Calculated properties

Task: estimate the SevenNet-l3i5 (machine-learned potential) result for MgZn2O3 in P3m1 (P3m1 order with 17% unlike pairs).
Answer: ΔE relative to the P3m1 ordered structure (33% unlike pairs) 2.505 meV per atom